Calculated properties

Within DFT-r2SCAN, VRh [Cmmm] is found to have a formation enthalpy of -0.44 eV per atom. MgPd₄Zn₂Sn [P4/mmm] was studied in DFT-r2SCAN, where its interband contribution to ε2 at 3 eV equals 8.1 and its interband contribution to ε2 at 5 eV equals 7.1. Within r2SCAN+U+rVV10, HgCrCl₃ [R3̄] is found to have a N(EF) of 0.16 per eV per atom. KBa₃NpS₆ [R3̄c] was studied in r2SCAN+rVV10, where its K 3p orbital occupancy per atom equals 6.0, its occupied K 3p band center relative to the valence band maximum equals -13.04 eV, its Ba 5p orbital occupancy per atom equals 6.0, its occupied Ba 5p band center relative to the valence band maximum equals -12.29 eV, its Np 6d orbital occupancy per atom equals 2.7 and its Np 5f orbital occupancy per atom equals 3.9. CsNiIrF₆ [Imma] was studied in r2SCAN+U, where its CBM effective mass equals 2.90 m_e. Cs₂CoCrS₄ [Fddd] was studied in r2SCAN+rVV10, where its electron DOS mass mde equals 4.8 m_e, its conduction-band effective DOS at 300 K equals 2.6e+20 cm⁻³, its splitting between the lowest CB and the next like-spin CB equals 0.00 eV, its energy separation to the opposite-spin conduction band minimum equals 1.16 eV, its hole effective mass equals 2.9 m_e and its hole density-of-states effective mass equals 4.0 m_e. Within DFT-r2SCAN, Pd₇Cu₂Zn₂ [C2/m] is found to have a plasma frequency of 3.74 eV, an rms electron group velocity at EF of 4.39 ×10⁵ m/s, a λ × ρ0 of 16.9 ×10⁻¹⁶ Ω m², a minimum unscreened plasma frequency of 3.46 eV, a largest intraband plasma frequency of 4.04 eV and an electrical resistivity times electron mean free path (ρ·λ) for transport along the best axis of 14.8 ×10⁻¹⁶ Ω m². Hf₅TiC₆ [C2/m] was studied in DFT-r2SCAN, where its Ti-site Vzz equals 0.04 ×10²¹ V/m², its Ti quadrupolar asymmetry parameter ηQ equals 0.72, its Ti quadrupolar coupling constant CQ (absolute value) equals 0.263 MHz and its highest-frequency Ti NQR line equals 0.053 MHz. SrRhNpO₆ [P3̄1c] was studied in r2SCAN+SOC, where its VB spin splitting equals 0.00 meV, its valence-band spin-splitting constant equals 0.00 eV Å, its conduction-band spin splitting equals 0.00 meV and its spin-splitting parameter α of the conduction band equals 0.00 eV Å. Within r2SCAN+U, Ac₂MnInO₆ [C2/m] is found to have a formation enthalpy of -2.91 eV per atom. Within DFT-r2SCAN, Sr6Ga2N [Fm-3m] is found to have a formation enthalpy of -0.40 eV per atom. WMoCr [I4mm] was studied in DFT-r2SCAN, where its Cr quadrupolar coupling constant CQ (absolute value) equals 2.11 MHz and its highest-frequency Cr NQR line equals 1.05 MHz.